Simulation summary

crystal & space group & system & functional & remark & Ni-rich equilibrium activation enthalpy of diffusion via V_Si, with its most stable site as the zero of energy [eV] & equilibrium activation energy Q for diffusion via Si vacancies in the Si-rich limit, measured from its lowest-energy site [eV] \\
\hline
NiSi & Pnma & solute La atoms, Δμi ≤ 0 and vacancy E_f ≥ 0 as the only bounds on the rich limits, no limits from other compounds & RPBE on r2SCAN geometries & the same calculation in r2SCAN missed its lab check; may not be converged with the cell's size; this route is in doubt & 0.22 & 1.15 \\